First-principles data

SrIr2BeB (Fdd2) by DFT (r2SCAN) → shear modulus 53 GPa, tensile modulus 141 GPa
ErScNi (Pmc21) by DFT (r2SCAN) → shear modulus 23 GPa, tensile modulus 63 GPa